Computed values

Crystal  Case  Method  Remark  Result
AlN(10-10), with one F on each top Al and one H on each top N, after replacing 3.2 N per nm² by 3 F each  removal of one surface atom as AlF3(g), surface area of 0.93 nm² per cell  RPBE//r2SCAN+rVV10  not checked against measurements; a rebuilt layer, which a real surface needn't reach; an upper bound  removal energy of the most easily removed site found, with surface species providing any ligands 0.85 eV
gaseous LaCl⁻  doublet, anion of: lanthanum monochloride  ωB97X-D3(BJ)  -  charge on the La atom from Hirshfeld population analysis (HPA) -0.58 e; charge on the Cl atom from Hirshfeld population analysis (HPA) -0.42 e; integrated spin density on the La atom (Hirshfeld partitioning) 0.99; integrated spin density on the Cl atom (Hirshfeld partitioning) 0.01
bond scission of adsorbed SiICH3 that gives SiCH3* and I* on molybdenum (110)  -  harmonic transition-state theory on RPBE//rev-vdW-DF2  no saddle, as the path falls straight to the products; a reactant or product has no intact minimum  lg(k_rev/s⁻¹) at 300 °C, site-normalised, unit coverages -0.9
gas-phase dissociative ionization e⁻ + ZnEt(nBu) → Zn(nBu)⁺ + C2H5 + 2 e⁻  -  ωB97M-V//ωB97X-D3(BJ)  not checked against measurements  Eth (thermochemical, 0 K) 9.60 eV
amorphous In-Zn oxide (In:Zn = 1:2)  In atom (neighbours O at 2.09, 2.09, 2.10, 2.15 and 2.33 Å; nearest metal Zn at 3.11 Å; 4.37 Å from the defect) at an O vacancy (charge +1; the missing O was bonded to 4 In; nearest metals In at 1.9 Å, In at 2.0 Å, In at 2.5 Å, Zn at 2.9 Å and In at 3.0 Å)  LAK on r2SCAN geometries  a learned potential made the glass; it may ionize in a larger cell; this form is never the stable one in HSE06  s-orbital spin population in the atom's PAW sphere 0.001 electrons; p-electron spin moment of the atom within its PAW sphere 0.000 electrons; local d spin magnetization in the PAW sphere 0.000 electrons
a-In–Ga–Zn–O with cation ratio In:Ga:Zn = 1:2:1  In atom (bonded to 6 O; 3.28 Å from the defect) at an O vacancy holding one H (charge -1; as H on metal; the missing O was bonded to 1 In, 2 Ga and 1 Zn; nearest metals Ga at 1.8 Å, In at 2.0 Å, In at 2.2 Å, Zn at 2.5 Å and In at 3.2 Å)  HSE06 on r2SCAN geometries  such values missed their lab check, which had only other elements; a learned potential made the glass; the structure isn't a minimum in HSE06; metals trap two of the electrons, and in HSE06 such forms are almost never as stable as charge +1  quadrupole coupling constant C_Q of ¹¹⁵In -290 MHz
amorphous InGaZnO4 of low density (4.75 g/cm³)  O atom (bonded to 2 In and 1 Ga; 3.56 Å from the defect) at interstitial H (charge -1; as H on metal; nearest metals In at 1.7 Å, Zn at 2.8 Å, Ga at 3.6 Å and Ga at 3.8 Å)  r2SCAN meta-GGA  such values missed their lab check; a learned potential made the glass; usually not the lowest form at this charge  ¹⁷O C_Q 5.09 MHz; quadrupole asymmetry parameter η 0.11
zinc blende GeSi  cadmium incorporated on the silicon sublattice  HSE06 hybrid DFT  may be too deep; a charge may not be stable; a less sure level  (0/+) charge transition level above the VBM 0.08 eV; (0/+) charge transition level below the CBM 1.01 eV